First-principles data

SevenNet-l3i5 (machine-learned potential) gives ordered SnS0.2Se0.6Te0.2 (R3m) (remark: without LO-TO splitting) a top optical phonon of 188 cm-1.